At the DFT-PBE level, Al6 As6 Ga1 Sb1 (Imm2) shows an average volume per atom of 24.5 Å³ per atom.
According to PET-OMat-S (machine-learned potential), Al1 Zr2 (I4/mcm) (under biaxial strain of -0.8% in the (001) plane) has an average volume per atom of 20.9 Å³ per atom.
According to DFT (LDA), Ba1 Nb1 O2 S1 (P4/mmm) has an average volume per atom of 16.3 Å³ per atom.
At the MACE-MPA-0 (machine-learned potential) level, Ga2AlSb3 (P3m1) shows an average volume per atom of 29.8 Å³ per atom.